{"formula": "the reaction SiH3N(C(CH3)(NCH3))(CH3)* → SiH2N(C(CH3)(NCH3))(CH3)* + H* on Co/Si-terminated CoSi2(110)", "xc": "harmonic transition-state theory on RPBE//rev-vdW-DF2", "remark": "it probably has a faster way to split; the reactant is unbound in this method, so this means little", "log₁₀ of the forward rate constant k_f (s⁻¹) at 200 °C": 10.6, "log₁₀ of the forward rate constant k_f (s⁻¹) at 300 °C": 11.0, "log₁₀ of the forward rate constant k_f (s⁻¹) at 400 °C": 11.2}
{"formula": "vacant O site near the interface of (001)-oriented monoclinic ZrO2 on amorphous SiO2", "case": "0.5 Å into the monoclinic ZrO2 from interface 2, at a site bonded to 1 Si + 2 Zr, Fermi level at the VBM of monoclinic ZrO2, against O2 molecules", "xc": "r²SCAN", "remark": "one site in one model; a nearby site is lower; a lower state of another sort isn't counted; not checked against measurements", "defect formation energy E_f for q = +2 [eV]": -0.67}
{"formula": "dissociation of adsorbed CH3CH2I into C2H5* and I* on Ir(111) bearing 1.9 hexafluoroacetylacetonate per nm²", "case": "1.61 nm² cell, hfac: hexafluoroacetylacetonate", "xc": "r²SCAN+rVV10//rev-vdW-DF2", "remark": "the same calculation in rev-vdW-DF2 missed its lab check on clean surfaces' barriers; the clean surface's cell may differ in width; further bonds break past the saddle", "ΔE_TS relative to the clean surface (gas-phase reference for both) [eV]": -0.03}
{"formula": "the gas-phase dissociative ionization e⁻ + Pt(vtms)(CO)2 → Pt(CO)2 + SiMe3(vinyl)⁺ + 2 e⁻", "case": "vtms: vinyltrimethylsilane", "xc": "ωB97M-V//ωB97X-D3(BJ)", "remark": "not checked against measurements", "thermochemical threshold at 0 K [eV]": 10.39}
{"formula": "Pca2_1 Hf0.5Zr0.5O2 (101) slab in vacuum (8 cation layers)", "case": "c-axis polarization, alternating hafnium and zirconium planes, HCl uptake of 3 per 37 Å² per side", "xc": "r²SCAN+rVV10", "remark": "the same calculation in HSE06 missed its lab check; it may have no barrier to the lower form; sensitive to the arrangement of H; only metastable; the k-mesh can miss a band edge", "ionization energy (IE) from the bulk VBM at the face with positive polarization charge [eV]": 8.52, "ionization energy (IE) from the bulk VBM at the face with negative polarization charge [eV]": 9.01}
{"formula": "MgO", "sg": "Fm-3m", "case": "N on O's site next to N on O's site, charge +3, spin 1/2, about C2v symmetry, nucleus: N with 1 N at 1.19 Å and 6 Mg at 2.17 to 2.54 Å, part of the defect and with the most spin", "xc": "HSE", "¹⁴N A-tensor eigenvalue of smallest magnitude [MHz]": -17.8, "intermediate-magnitude principal value of the ¹⁴N hyperfine tensor [MHz]": -18.2, "¹⁴N hyperfine A-tensor eigenvalue with the largest absolute value [MHz]": 61.5, "core spin-polarisation contribution to the ¹⁴N Fermi contact term [MHz]": -26.0}
{"formula": "S_O near the a-HfO2/monolayer MoS2 interface", "case": "6.0 Å into the amorphous HfO2 from interface 1, at a site bonded to 3 Hf, Fermi level at the VBM of monolayer MoS2, against orthorhombic S8 and O2 molecules", "xc": "r²SCAN+rVV10", "remark": "one site in one model; not checked against measurements", "defect formation energy E_f for q = +2 [eV]": 2.25, "defect formation energy E_f for q = +1 [eV]": 3.36, "defect formation energy E_f for q = 0 [eV]": 3.54}
{"formula": "short-circuited HfN(111)/ZrO2(001)/HfN(111) capacitor with a polar Pca2_1 film and Hf-terminated electrodes", "case": "t_FE = 8 cation layers, B1-HfN strained to the FE lattice, abrupt monodomain model, P vs. cubic fluorite", "xc": "PBEsol with a finer k-mesh on r²SCAN+rVV10 geometries", "remark": "the same calculation in HSE06 missed its lab check; a band edge is near the Fermi level in r2SCAN+rVV10, so carriers may spill into the film; electrons in the film probably pin an interface's barrier", "Φ_n (P pointing toward the interface) [eV]": 0.16}
{"formula": "NbC", "sg": "Fm-3m", "case": "chromium replacing niobium (CrNb), chemical potentials bounded by the elemental phases or spontaneous vacancy formation, competing compounds not considered", "xc": "r²SCAN", "remark": "not checked against measurements", "defect formation energy of dissolved Cr, Nb-rich chemical potentials, bulk Cr reference [eV]": 0.36, "defect formation energy of dissolved Cr, C-rich chemical potentials, bulk Cr reference [eV]": 0.29}
{"formula": "amorphous multicomponent oxide with In, Ga and Zn cations in a mole ratio of 3:1:2", "case": "In atom (bonded to 6 O; 3.90 Å from the defect) at interstitial H (charge +1; as a hydroxyl; nearest metals Zn at 2.5 Å, In at 2.5 Å, In at 2.8 Å, In at 2.9 Å and Ga at 2.9 Å)", "xc": "LAK on r²SCAN geometries", "remark": "such values missed their lab check, which had only other elements; a learned potential made the glass", "¹¹⁵In NQCC (C_Q) [MHz]": -129}
{"formula": "clean θ-TaN(0001) slab terminated in Ta", "case": "ordered monolayer of the thiol C4H10S (R-SH → RS* + ½ H2, R = butyl), 3.84 molecules/nm², 2 per cell", "xc": "optB88-vdW on rev-vdW-DF2 geometries", "remark": "not checked against measurements; noisy by about 0.05 eV", "φ (uncoated substrate) [eV]": 5.26}
{"formula": "Ga2S2Se monolayer, α-In2Se3 structure, sulfur-gallium-selenium-gallium-sulfur from the bottom", "case": "uniform P reversal with clamped lattice, initial state with the 4-coordinated metal below and the 6-coordinated metal above, s the all-atom path length", "xc": "r²SCAN+rVV10", "remark": "not checked against measurements", "electrostatic potential step ΔV at path length s = 2.11 Å (upper minus lower vacuum) [V]": 0.00}